{"compound": "ordered Hf1.5Ti1.5Au", "space_group": "Pmmm, #47", "system": "(1,1) superlattice", "method": "PBEsol", "formation energy [eV per atom]": -0.26}
{"compound": "Pt2Mg3Ag3", "space_group": "R-3m, #166", "system": "(2,2) superlattice", "method": "r2SCAN", "formation energy [eV per atom]": -0.35}
{"compound": "WO3", "space_group": "P63", "method": "HSE06", "remark": "doubtful: two programs disagree under PBEsol", "formation energy [eV per atom]": -2.03, "observed": "WO3 (monoclinic, P21/c): formation enthalpy -842.7 kJ/mol (298 K)"}
{"compound": "Ir3Ni2", "space_group": "R-3m, #166", "method": "PET-OMat-S (machine-learned potential)", "formation energy [eV per atom]": 0.03}
{"compound": "Pt2Cu3Au3", "space_group": "P2/m, #10", "system": "(1,1) superlattice", "method": "PET-OMAD-S (machine-learned potential)", "formation energy [eV per atom]": -0.07}
{"compound": "TaNbCSe2", "system": "isolated sheet", "method": "r2SCAN+D3(BJ)", "formation energy [eV per atom]": -0.87}
{"compound": "NiAs-type aluminium phosphide", "space_group": "P63/mmc, #194", "method": "HSE06", "formation energy [eV per atom]": -0.44, "observed": "AlP (cubic, F-43m): formation enthalpy -164.4 kJ/mol (298 K)"}
{"compound": "LaAlTe2", "space_group": "Pm, #6", "method": "PBEsol+D3(BJ)", "remark": "doubtful: it includes the strain energy of another functional's geometry", "formation energy [eV per atom]": -1.02}
{"compound": "MnMoCo2Ni4", "space_group": "P4/mmm, #123", "system": "(1,1) superlattice", "method": "PET-OMat-S (machine-learned potential)", "formation energy [eV per atom]": -0.05}
{"compound": "Sn4S2Se5Te", "space_group": "P3m1", "method": "LDA", "remark": "doubtful: it includes the strain energy of another functional's geometry", "formation energy [eV per atom]": -0.35}
{"compound": "Ti8CoIr", "space_group": "P4/m, #83", "system": "(1,1) superlattice", "method": "LDA", "remark": "doubtful: it includes the strain energy of another functional's geometry", "formation energy [eV per atom]": -0.31}
{"compound": "AuAlZn", "space_group": "P4/nmm, #129", "system": "(1,1) superlattice", "method": "r2SCAN", "formation energy [eV per atom]": -0.31}